At the r²SCAN level, Zr₄PtSi₄ [C2/m] shows a shear modulus of 82 GPa and a Young's modulus of 209 GPa.